Calculated properties

Ga–O bond cleavage in Ga(OH)₂(H₂O)-OGa(OH)₂(H₂O) (a cluster model of Ga₂O₃) by HCl in aqueous solution, 3 more waters included explicitly, 1 mol dm⁻³ etchant with its components already associated, metal first takes up the new ligand; ωB97M-V/SMD//B3LYP-D4 (remark: this method missed its lab check; includes the metal's uptake of water; the metal may hold too few waters; forms with a further bridge, which can be much lower, were left out); Gibbs energy of the reactant complex relative to the separated reactants (25 °C) -32.7 kJ/mol; Gibbs energy of the first transition state relative to the separated reactants (Ga-Cl forms, 25 °C) -10.5 kJ/mol; Gibbs energy of the intermediate relative to the separated reactants (with the bond whole and a new group other than water on the metal, 25 °C) -45.2 kJ/mol; Gibbs energy of the second transition state relative to the separated reactants (Ga-O breaks, 25 °C) -18.9 kJ/mol; Gibbs energy of the product complex relative to the separated reactants (25 °C) -30.4 kJ/mol
AlN(101̄0) with OH and H coadsorbed one per site on all first-layer Al and N atoms respectively, band of the torsion of OH bonded to Al (6 modes per cell), 0.9 nm² surface cell; PBEsol (remark: not checked against measurements; less sure, as it couples to atoms that were held); infrared intensity (per cell, field normal to the surface) 0.0 km/mol
gas-phase ion-pair process e⁻ + Ir(NH₂)₂ → Ir(NH₂)⁺ + NH₂⁻ + e⁻; B2GP-PLYP-D3(BJ)//ωB97X-D3(BJ) (remark: not checked against measurements); thermochemical threshold energy at 0 K 11.11 eV
InGaZnO₄ in the amorphous state, O atom (bonded to 1 In, 1 Ga and 2 Zn; 3.82 Å from the defect) at interstitial H (charge -1; as H on metal; nearest metals In at 1.9 Å, Ga at 2.0 Å, Zn at 2.6 Å, Ga at 3.1 Å and Zn at 3.4 Å); LAK on r2SCAN geometries (remark: such values missed their lab check; a learned potential made the glass; usually not the lowest form at this charge; the sign means little, as η is near 1); quadrupole coupling C_Q of ¹⁷O 2.21 MHz
gas-phase reaction Nb(NtBu)(OtBu)3 → Nb(NtBu)(OtBu)2 + OtBu; a collision-limit estimate on r2SCAN-D4//PBE0-D3(BJ) (remark: not checked against measurements); log10 of an upper bound on the high-pressure rate constant in s⁻¹ (200 °C) -27.2; log10 of an upper bound on the high-pressure rate constant in s⁻¹ (300 °C) -18.7; log10 of an upper bound on the high-pressure rate constant in s⁻¹ (400 °C) -12.7
Mo(CH₃)_ads → Mo_ads + CH₃_ads on molybdenum (321); r2SCAN+rVV10//rev-vdW-DF2 (remark: the same calculation in rev-vdW-DF2 missed its lab check; no saddle, as the path falls straight to the products); energy of the proposed path's top above the adsorbed reactant 0.08 eV
CO₂/a-SiO₂ with 4.1 surface Si-CH₃ groups per nm², coverage 0.69 per nm², reacted: C2H3O2 (with CH3 from the surface, on Si); rev-vdW-DF2//r2SCAN+rVV10 (remark: not checked against measurements; one small patch, and a learned potential made the glass; other products may be lower); reactive adsorption energy from the gas (negative if exothermic) -0.67 eV
second intermediate along the pathway by which H₃PO₄ breaks the V–O bond of VO(OH)₂-OVO(OH)₂ (a cluster representing V₂O₅) in water, 3 further explicit waters, etchant at 1 mol/L, a path on which the metal first binds the new group; at this point: with the bond whole and a new group other than water on the metal; ωB97M-V/SMD//B3LYP-D4; V-O Wiberg bond order (bond to the leaving group) 0.39; intrinsic atomic orbital charge on the central V 1.42 e; intrinsic atomic orbital charge on the leaving O -0.78 e